| formula | space group | case | functional | remark | result |
|---|---|---|---|---|---|
| rhombohedral lanthanum aluminum oxide | R-3c | nitrogen-nitrogen pair (NO–NO), in its lowest form at each charge | HSE06 hybrid DFT | rough, as the host's stress is far from linear; the supercell may bias an open shell's anisotropy; not checked against measurements | P_min (q = +3, EF at VBM), lowest principal value of the elastic dipole tensor Pij (P > 0 for expansion) 16.0 eV; intermediate principal value of the elastic dipole tensor (positive = expansive) for charge state +3, Fermi level at the VBM 19.2 eV; maximum eigenvalue of the elastic dipole tensor Pij for q = +3 and EF = E_VBM (positive = expansive) 21.1 eV |
| a-InGaO (In:Ga = 1:1) | - | O atom (bonded to 2 In and 1 Ga; 3.68 Å from the defect) at an O vacancy (charge 0; the missing O was bonded to 1 In and 2 Ga; nearest metals In at 1.5 Å, Ga at 1.8 Å, Ga at 2.5 Å, Ga at 3.0 Å and Ga at 3.6 Å) | LAK on r2SCAN geometries | such values missed their lab check; a learned potential made the glass | ¹⁷O QCC (C_Q) 3.81 MHz |
| β-trisilicon tetranitride | - | iridium interstitial defect (Irᵢ), charge +3, atom: N with 3 Si at 1.78 to 1.82 Å and 1 Ir at 2.27 Å, 2.3 Å from the defect | PBEsol ΔSCF on r2SCAN geometries | such values missed their lab check | nitrogen 1s core-electron binding energy minus its value at the same site in the defect-free lattice 2.45 eV; N 1s binding energy minus its site-averaged value in the defect-free lattice 2.55 eV |
| gaseous InMeEt | - | name: ethyl(methyl)indium | binary-encounter-Bethe (BEB) theory on G0W0 levels//ωB97X-D3(BJ) | this method missed its lab check | σ_max (total electron-impact ionization) 14.6 Å² |
| MgZnSe₂ | P-4m2 | chlorine replacing selenium (ClSe), an ordered alloy | r2SCAN+rVV10 with HSE06 band edges | this method missed its lab check | upper limit of the stable charge-state range 1 e; lowest stable defect charge state 0.00 e |
| monoclinic ZrO2 | P21/c | N on O's site next to N on O's site, charge -1, spin 1/2, on the O site with 4 Zr at a mean 2.21 Å and the O site with 4 Zr at a mean 2.21 Å, about Ci symmetry, nucleus: Zr with 6 O at 2.07 to 2.27 Å and 1 N at 2.27 Å, 2.27 Å from the atom with the most spin, mean of 2 alike | r2SCAN on HSE06 geometries | this charge is never the stable one; the isotropic part lacks core polarization; in a test radical the isotropic part was over 25% off the all-electron value | ⁹¹Zr dipolar hyperfine term T (A∥ = a_iso + 2T) -3.18 MHz |
| InGaZnO₄ (amorphous, surface OH: 6.9 nm⁻²) | - | band of the skeletal bend at C bonded to three C and N (mixed with the skeletal bend at SiH2 bonded to N and O; the 3rd highest in wavenumber of 3 such; one mode per cell) at the reacting site before the step O-SiH2(NHtBu)* + H2O → O-SiH2(OH)* + tBuNH2 (earlier: SiH2(NHtBu)2 binds at O-H and loses NHtBu as tBuNH2), 1.2 nm² cell | r2SCAN+rVV10 | such values missed their lab check in r2SCAN+rVV10; one small patch, and a learned potential made the glass | harmonic frequency 338 cm⁻¹; harmonic frequency ω of the deuterated analog (D for H) 291 cm⁻¹ |
| interstitial O near the a-HfO₂/a-InGa₃Zn₂O₈ interface | - | 1.1 Å into the amorphous InGa3Zn2O8 from interface 1, bonded to 1 Hf + 1 O at charge +2, bonded to 1 Ga + 1 Hf + 1 In at charge -2 | TASK | one site in one model; includes a wider rearrangement of the stack; not converged with the cell's size; the same calculation in HSE06 missed its lab check | spacing of the (q/q−1) and (q+1/q) charge transition levels, U_eff = ε(q/q−1) − ε(q+1/q), at q = 0 -0.03 eV; spacing of the (q/q−1) and (q+1/q) charge transition levels, U_eff = ε(q/q−1) − ε(q+1/q), at q = -1 -0.27 eV |
| MoI₄ on CO/Mo(110) at a precoverage of 10.7 CO/nm² | - | 1.12 nm² cell | RPBE//rev-vdW-DF2 | the same calculation in rev-vdW-DF2 missed its lab check on clean surfaces; an adsorbed state may be short-lived; it may split as it lands; a ligand has nearly left the adsorbed molecule | binding energy to the surface (negative if bound) 1.43 eV |
| amorphous In-Zn oxide (In:Zn = 1:3) | - | O atom (neighbours Zn at 1.88 Å (which has 3 O), Zn at 1.95 Å (4 O), Zn at 1.99 Å (4 O), Zn at 2.00 Å (4 O); 3.8 Å from the defect) at an O vacancy with one H 3.4 Å away (charge -1; as H on metal; the missing O was bonded to 3 In and 1 Zn; the metals nearest to the vacant site are In at 1.7 Å, Zn at 2.0 Å, Zn at 2.2 Å, Zn at 2.7 Å and Zn at 3.0 Å) | r2SCAN meta-GGA | such values missed their lab check; a learned potential made the glass; it may ionize in a larger cell; metals trap two of the electrons, and in HSE06 such forms are almost never as stable as charge +1 | ¹⁷O QCC (C_Q) 3.41 MHz; asymmetry parameter of the nuclear quadrupole interaction 0.15 |
| a-InGaO (In:Ga = 1:2) | - | O atom (bonded to 1 In and 2 Ga; 3.49 Å from the defect) at an O vacancy holding one H (charge -1; as H on metal; the missing O was bonded to 1 In and 2 Ga; nearest metals Ga at 1.6 Å, In at 1.7 Å, Ga at 2.1 Å, Ga at 3.2 Å and Ga at 3.8 Å) | r2SCAN meta-GGA | not checked against measurements; a learned potential made the glass; metals trap two of the electrons, and in HSE06 such forms are almost never as stable as charge +1; without the cell's charged background, about 0.2 eV higher per unit of positive charge; with the core hole its sign may differ | O 1s binding energy shift without final-state effects, relative to the O average in the defect-free film 0.27 eV; defect-induced initial-state shift in the O 1s binding energy of the same atom -0.19 eV |
| Ni(CO)₄ on CO-precovered (3.8 nm⁻²) Ni-terminated δ-Ni₂Si(100), b<a<c | - | 1.05 nm² cell | rev-vdW-DF2 | the layer rearranges into a higher form than its reference, and a lower one may exist; it may split as it lands | net QTAIM charge on the adsorbate -0.33 e; work function shift upon adsorption 0.13 eV; top harmonic vibrational frequency of the adsorbed species 2059 cm⁻¹ |
| a-InGaO (In:Ga = 1:5) | - | Ga atom (with a share of the trapped electrons; neighbours O at 1.88, 1.97 and 2.03 Å; nearest metal Ga at 2.52 Å; 1.51 Å from the defect) at an O vacancy with one H 2.2 Å away (charge -1; as H on metal; the missing O was bonded to 3 Ga; the metals nearest to the vacant site are Ga at 1.5 Å, Ga at 1.6 Å, Ga at 2.2 Å, In at 3.2 Å and Ga at 3.4 Å) | r2SCAN meta-GGA | not checked against measurements; a learned potential made the glass; metals trap two of the electrons, and in HSE06 such forms are almost never as stable as charge +1; without the cell's charged background, about 0.2 eV higher per unit of positive charge; with the core hole its sign may differ | Ga 1s binding energy shift without final-state effects, relative to the Ga average in the defect-free film 0.10 eV; defect-induced initial-state shift in the Ga 1s binding energy of the same atom 0.01 eV |
| reaction H2* + Cl* → HCl* + H* on Si-terminated C54-TiSi2(111) precovered with 10.3 Cl per nm² | - | 1.36 nm² cell | harmonic transition-state theory on r2SCAN+rVV10//rev-vdW-DF2 | the same calculation in rev-vdW-DF2 missed its lab check on clean surfaces' barriers; the surface itself rearranges; the layer rearranges into a lower form than its reference; an adsorbed state may be short-lived; the layer has a lower arrangement that the search missed; the barrier may be far too high, as the path may not begin at the reactant's lowest pose; may include a further rebuilding of the surface; a lower path, on which other bonds change too, may exist | lg(kf/s⁻¹) at 200 °C, site-normalised, unit coverages -6.5; lg(kf/s⁻¹) at 300 °C, site-normalised, unit coverages -3.7; lg(kf/s⁻¹) at 400 °C, site-normalised, unit coverages -1.8; log10 of the reverse rate constant in s⁻¹ at 300 °C, per site at unit coverages -0.2 |
| α-cristobalite SiO2(101) with 4.9 single silanols per nm² | - | reaction La-O-H* + Sn(NMe2)4 → La-O-Sn(NMe2)3* + HNMe2 (next cycle's ligand exchange; following O-H* + LaCp3 → O-La(C5H5)2* + CpH and then O-La(C5H5)2* + H2O → O-La(C5H5)(OH)* + CpH and then O-La(C5H5)(OH)* + H2O → O-La(OH)2* + CpH; the grafted La is bonded to two O and two OH of the surface), 1.63 nm² cell | r2SCAN+rVV10 | the reference surface relaxed to a lower form; the starting fragment isn't quite the equation's | TS bond length of the new H-N bond 1.29 Å; TS bond length of the new Sn-O bond 3.40 Å; saddle-point distance R(O···H) of the bond broken in the reaction 1.21 Å; saddle-point distance R(Sn···N) of the bond broken in the reaction 2.12 Å; saddle-point imaginary-mode frequency (lower bound) 355 cm⁻¹ |
| Si-H bond cleavage in SiH(SiH₃)(OH)-H (Si cluster model) by aqueous F⁻ | - | 3 further explicit waters, etchant at 1 mol/L, associative path | DLPNO-CCSD(T)/CBS//B3LYP-D4 plus ωB97M-V/SMD solvation | this method missed its lab check; the change with temperature is unreliable | log10 of the reaction rate per bond in 1/s from the Eyring equation at 80 °C with 1 M etchant -2.7 |